formula & symmetry & theory & remark & energy relative to the composition-weighted average of Bi$_2$Te$_3$ and Sb$_2$Te$_3$ in their R$\bar{3}$m forms [meV/atom] \\
\hline
BiSbTe3 & P2/m & DFT-r2SCAN & doubtful: it includes the strain energy of another functional's geometry & 1.771 \\